Computed values

monoclinic MgSiO3 (Cm, #8)
functional: HSE06@PBE
calculated band gap Eg: 3.61 eV
measured: MgSiO3 (enstatite, Pbca): band gap = 8.8 eV (300 K, normal-incidence specular reflectance)

rhombohedral LaTiAl2O6 (R32, #155), lattice parameters set to LaYAl2O6 values
functional: r2SCAN
calculated band gap Eg: 0.00 eV